Task: estimate the LDA result for Ba2Rh (P-3m1).
Answer: heat of formation -0.15 eV atom⁻¹

Q: What does PET-OMat-S (machine-learned potential) give for Ti2NiAl3 (R-3m)?
A: The heat of formation is -0.50 eV atom⁻¹.

Q: What does GGA-PBEsol give for PtAu (P63/mmc)?
A: The heat of formation is 0.04 eV atom⁻¹.

Task: estimate the r²SCAN result for Pt2CuGa (P4/mmm).
Answer: heat of formation -0.51 eV atom⁻¹

Task: estimate the PET-OMAD-S (machine-learned potential) result for Sc3CdGa2 (P4/mmm).
Answer: heat of formation -0.55 eV atom⁻¹

Task: estimate the r²SCAN result for Ga2STe2 (I41md).
Answer: heat of formation -0.46 eV atom⁻¹

Task: estimate the LDA result for YWB4 (P6/mmm).
Answer: heat of formation -0.55 eV atom⁻¹

Task: estimate the LAK result for Ga2Al4PNAs4 (Cm) (remark: doubtful: it includes the strain energy of another functional's geometry).
Answer: heat of formation -0.54 eV atom⁻¹

Q: What does SevenNet-l3i5 (machine-learned potential) give for ordered Al1.5Ga0.5SiO5 (Pnn2)?
A: The heat of formation is -2.75 eV atom⁻¹.

Task: estimate the GGA-PBEsol result for LiRh2Sn (Fm-3m).
Answer: heat of formation -0.56 eV atom⁻¹

Task: estimate the r²SCAN result for ScSeO (Cmce).
Answer: heat of formation -2.53 eV atom⁻¹

Q: What does GGA-PBEsol give for Ca2TlInBr5Cl (P1)?
A: The heat of formation is -1.66 eV atom⁻¹.

Q: What does TM give for TaPtCu4 (F-43m)?
A: The heat of formation is -0.19 eV atom⁻¹.

Task: estimate the HSE result for CdIn2GeAs4 (I-42m).
Answer: heat of formation -0.26 eV atom⁻¹

Q: What does vdW-DF2 give for Ag3Y6Al2In (Immm) (remark: doubtful: it includes the strain energy of another functional's geometry)?
A: The heat of formation is -0.39 eV atom⁻¹.

Task: estimate the PET-OMat-S (machine-learned potential) result for HfVZn (P4/nmm).
Answer: heat of formation 0.00 eV atom⁻¹

Task: estimate the HSE result for NaTlS2 (P-6m2) (remark: doubtful: it includes the strain energy of another functional's geometry).
Answer: heat of formation -0.56 eV atom⁻¹

Task: estimate the LDA result for NaK2OCl (P4/mbm) (remark: doubtful: it includes the strain energy of another functional's geometry).
Answer: heat of formation -1.62 eV atom⁻¹

Q: What does MACE-MPA-0 (machine-learned potential) give for Cd2SnPbSb4 (I-4)?
A: The heat of formation is 0.02 eV atom⁻¹.

Q: What does GGA-PBEsol give for ordered Al0.5Ga1.5CO (Fmm2)?
A: The heat of formation is -0.77 eV atom⁻¹.

Task: estimate the r2SCAN+D3(BJ) result for InSiTe2S (C2).
Answer: heat of formation -0.46 eV atom⁻¹

Task: estimate the LDA result for Mg4PtCu (I422).
Answer: heat of formation -0.41 eV atom⁻¹

Q: What does GGA-PBEsol give for BaAlGaPo4 (I222)?
A: The heat of formation is -0.57 eV atom⁻¹.

Task: estimate the HSE06+D3(BJ) result for ReSeTe (Pm).
Answer: heat of formation -0.11 eV atom⁻¹